Simulation summary

| Compound | Space group | Theory | Result |
|---|---|---|---|
| AuBiO4 | I-4 | GGA-PBEsol | volume 15.9 Å³/atom |
| Li2PbSSe2 | Cmc21 | PET-OMAD-S (machine-learned potential) | bulk modulus 27 GPa |